Computed values

formula, space group, system, method, remark, isotropic ²⁷Al hyperfine coupling a [MHz], axial ²⁷Al hyperfine coupling b (A∥ = a + 2b) [MHz]
alpha-Al2O3, R-3c, "Ge on Al's site next to Mg on Al's site, charge -1, spin 1/2, about C3 symmetry, nucleus: Al with 6 O at 1.85 to 2.00 Å, 3.53 Å from the atom with the most spin, mean of 3 alike", PBEsol on HSE06 geometries, this charge is never the stable one; the isotropic part lacks core polarization, 5.34, 0.70